Simulation summary

formula; symmetry; system; method; remark; result; observed
an isolated pair of neutral Mg and Br atoms; -; lowest electronic state found, relative to the separate atoms; scalar-relativistic CCSD(T); not checked against measurements; "interaction energy (2 Å apart) -1.718 eV; interaction energy (2.2 Å apart) -2.533 eV"; -
4H-SiC(0001), with one OH on each top Si atom; -; "band of the Si-O stretch of OH bonded to Si (mixed with the motion of the slab's own bonds; the lower in wavenumber of 2 such; 11 modes per cell), 1.0 nm² cell"; r2SCAN+rVV10; an idealized termination; "mean length of the stretching bonds 1.654 Å; Cartesian force constant between the bond's two atoms (along the bond) 23.5 eV/Å²"; -
an isolated pair of neutral Be and Se atoms; -; lowest electronic state found, relative to the separate atoms; scalar-relativistic MP2; not checked against measurements; "interaction energy (1.4 Å apart) 1.721 eV; interaction energy (1.5 Å apart) -0.573 eV; interaction energy (1.6 Å apart) -1.955 eV"; -
amorphous gallium zinc oxide with an atomic Ga:Zn ratio of 5:1; -; "Ga atom (neighbours O at 1.81, 1.84, 1.86 and 1.87 Å; nearest metal Ga at 3.05 Å; 2.39 Å from the defect) at interstitial H (charge 0; as H on metal; nearest metals Ga at 2.0 Å, Ga at 2.4 Å, Ga at 2.9 Å, Ga at 3.0 Å and Ga at 3.0 Å)"; r2SCAN meta-GGA; "a learned potential made the glass; this form is never the stable one in HSE06"; "net s spin on the atom (in its PAW sphere) -0.002 electrons; net p spin on the atom (in its PAW sphere) -0.004 electrons; net d spin on the atom (in its PAW sphere) -0.001 electrons"; -
Ni3Si; Pm-3m, No. 221; V_Ni-V_Si divacancy; r2SCAN + transition-state theory with r2SCAN vibrations; "this method missed its lab check on diffusion in compounds; uses lower magnetic states in which it wasn't relaxed"; log10 of the defect's own diffusion coefficient in cm²/s at 300 °C -10.8; -
layer of P adatoms on the Al-terminated (100) surface of RuAl; -; 1.07 nm² surface supercell; rev-vdW-DF2; not checked against measurements; "mean formation energy per adsorbate (0.9 per nm², against PH3(g) and H2(g)) -1.32 eV; mean formation energy per adsorbate (3.7 per nm², against PH3(g) and H2(g)) -1.13 eV; mean formation energy per adsorbate (5.6 per nm², against PH3(g) and H2(g)) -0.86 eV; mean formation energy per adsorbate (9.3 per nm², against PH3(g) and H2(g)) -0.62 eV; mean formation energy per adsorbate (11.2 per nm², against PH3(g) and H2(g)) -0.55 eV; mean formation energy per adsorbate (13.0 per nm², against PH3(g) and H2(g)) -0.52 eV"; -
HfAl2O5 glass; -; reaction Hf-O + HF → Hf-F + H-O of one molecule with one Hf-O bond, one representative bond, d(Hf–O) = 2.12 Å, forming ∠Hf–O–Hf = 90° and 95°, attacked Hf bound to 8 O, leaving O to 3 Hf; rev-vdW-DF2 on r2SCAN+rVV10 geometries; "the same calculation in r2SCAN+rVV10 missed its lab check on reaction energies; a learned potential made the glass; other bonds change too; the search is unsure in glasses with a metal; the molecule falls apart with no barrier"; reaction energy (from the free gas and the empty glass, negative if favourable) -0.10 eV; -
HfSiO4; I41/amd; Si on Hf's site next to interstitial H, charge +1, C1 symmetry, atom: the defect's H, with 1 O as neighbours; r2SCAN meta-GGA; -; "single-atom (Einstein) wavenumber (stiffest axis, with all other atoms held) 3033 cm-1; single-atom (Einstein) wavenumber (middle axis, with all other atoms held) 1182 cm-1; single-atom (Einstein) wavenumber (softest axis, with all other atoms held) 681 cm-1"; -
gaseous ReI; -; name: rhenium monoiodide; PBE0-D3(BJ)//ωB97X-D3(BJ); "not checked against measurements; probably a little low, as the bonds to iodine come out too short"; anion vertical detachment energy 1.76 eV; -
Mo; Im-3m, No. 229; Mo on an interstitial site at the 90° (edge) 1/2⟨111⟩ dislocation, b = 1/2⟨111⟩, line direction ⟨112⟩, slip plane (110), defect spacing of 7.7 Å along the line; RPBE on PBEsol geometries; "the same calculation in r2SCAN missed its lab check in other metals; may not be converged with the cell's size"; binding energy to the dislocation (positive if they attract) 6.25 eV; -
Al0.67Sc0.33N with 8.33% cation-site Ga doping in the layered-hexagonal (h-BN-type) phase, layers held planar; -; 0 GPa, Al28Sc16Ga4N48 quasirandom supercell, single configuration; r2SCAN meta-GGA; not checked against measurements; energy relative to the wurtzite phase 105.3 meV per formula unit; -
amorphous indium zinc oxide with an atomic In:Zn ratio of 2:1; -; "Zn atom (bonded to 4 O; 3.37 Å from the defect) at an O vacancy (charge 0; the missing O was bonded to 3 In; nearest metals In at 1.4 Å, In at 2.1 Å, In at 2.4 Å, In at 3.3 Å and In at 3.3 Å)"; HSE06 on r2SCAN geometries; "such values missed their lab check; a learned potential made the glass"; quadrupole coupling C_Q of ⁶⁷Zn 9.8 MHz; -
one H trapped in an O vacancy in amorphous In2O3; -; averaged across sites; HSE06 hybrid DFT; "a learned potential made the glass; not checked against measurements; in r2SCAN it would probably ionise first at most sites"; lowest single-hop barrier (charge +1, H moves among the metals) 1.77 eV; -
Ti substituting for Hf in a TiN(111)/monoclinic HfO2(001)/TiN(111) stack; -; z = 2.8 Å from the electrode's outer plane, interface 1, 6 O coordination, 6.3×10¹³ cm⁻²; DFT (PBEsol); "one site in one model; not checked against measurements"; formation energy at the electrode's Fermi level (against hcp Ti and hcp Hf) 0.92 eV; -
D023 Al3Zr; I4/mmm; D023 structure; r2SCAN meta-GGA; not checked against measurements; "ballistic conductance per area (across the (001) plane) 0.292 ×10¹⁵ S/m²; ballistic conductance per area (across the (100) plane) 0.432 ×10¹⁵ S/m²; ballistic conductance per area (across the (110) plane) 0.430 ×10¹⁵ S/m²; ballistic conductance per area (across the (101) plane) 0.429 ×10¹⁵ S/m²; ballistic conductance per area (across the (111) plane) 0.426 ×10¹⁵ S/m²; ballistic conductance per area (mean over all planes) 0.390 ×10¹⁵ S/m²"; -
Ir; Fm-3m, No. 225; freestanding 0.77 nm thick membrane with (100) surface orientation, made, 4-atomic-layer slab, ordered Cl adsorption on the top side at a coverage of 6.7 × 10¹⁴ atoms/cm²; PBEsol on rescaled r2SCAN geometries; this method missed its lab check on elements' work functions; work function (mean of the top and bottom faces) 5.48 eV; -
pristine NiSi(010) in the Pnma setting with b as the smallest lattice parameter; -; "surface Ni atom (bonded to 4 Si, and to Mg of the adsorbate; level with the adsorbate-free surface's top heavy atom) beside reacted MgCp2 (split into C5H5Mg (on Ni) and C5H5 (on Ni and Si)), adsorbed at an areal density of 0.89/nm²"; r2SCAN on r2SCAN+rVV10 geometries; "the thin slab distorts; the surface is metastable, as it has a lower form; other products may be lower"; "Bader charge of Ni (ground state) -0.73 e; Bader charge of Ni (with the core hole, counting its charge) -0.28 e"; -
thiophene adsorbed on bare Co(0001); -; intact molecule, surface coverage 1.19 nm^-2; rev-vdW-DF2; "the same calculation in r2SCAN+rVV10 missed its lab check; at best metastable, as a reacted form is lower in r2SCAN+rVV10"; adsorption energy (negative if bound) -1.78 eV; -
V2N; P-31m, No. 162; -; r2SCAN meta-GGA; -; formation energy -1.1 eV per atom; formation enthalpy = -264.5 kJ/mol (298 K)
180° polarization domain wall on (10-10) in wurtzite-structure Al0.574Mg0.213Hf0.213N; -; IDB* (zigzag) domain wall, one random supercell of 216 sites, no configurational averaging; r2SCAN on r2SCAN+rVV10 geometries; not checked against measurements; "wall energy 181 mJ/m²; mean barrier for the wall to move one step, held flat 243 mJ/m²"; -
H-terminated Si(110) (one H per top-layer Si atom); -; "surface Si atom (bonded to 3 Si, and to Si of the adsorbate; 0.2 Å above the adsorbate-free surface's top heavy atom) beside the adsorbed product of the step Si-H* + SiMe3(NMe2) → Si-SiMe3* + HNMe2, adsorbed at an areal density of 0.80/nm²"; r2SCAN ΔSCF on r2SCAN+rVV10 geometries; "its lab check passed, but had no case like this; the product may have lower forms"; "core-level Si 2p3/2 binding energy (from the vacuum level of the adsorbate-free surface, calibrated to one measured line) 103.89 eV; core-level Si 2p3/2 binding-energy shift (relative to the substrate's own line) 0.00 eV; initial-state part of the Si 2p3/2 shift (relative to the substrate's own line) -0.14 eV; final-state (screening) part of the Si 2p3/2 shift (relative to the substrate's own line) 0.14 eV"; -
interstitial Cl in non-crystalline In-Zn oxide of metal ratio In:Zn = 1:5; -; at a site hosting a chloride anion at q = -1, Cl coordinated to Zn (2.29 Å) and In (2.73 Å), EF = EC, ½Cl2 reference; HSE06 hybrid DFT; "a learned potential made the glass; not checked against measurements; one site in one model; includes a lasting rearrangement of the glass"; formation energy (charge -1) -1.28 eV; -
the reaction N2H4* → NH2NH* + H* on Rh(111) precovered with 4.0 Cl per nm²; -; 1.01 nm² cell; rev-vdW-DF2; this method missed its lab check on clean surfaces' barriers; "activation barrier from the adsorbed reactant 1.04 eV; reverse activation barrier from the separately adsorbed products 0.99 eV; energy of the transition state less that on the clean surface, both relative to the gas 0.14 eV"; -
gas-phase dissociative electron attachment e⁻ + Si(iPr)3 → Si(iPr)2⁻ + iPr; -; -; r2SCAN-D4//ωB97X-D3(BJ); not checked against measurements; thermochemical threshold energy at 0 K 1.45 eV; -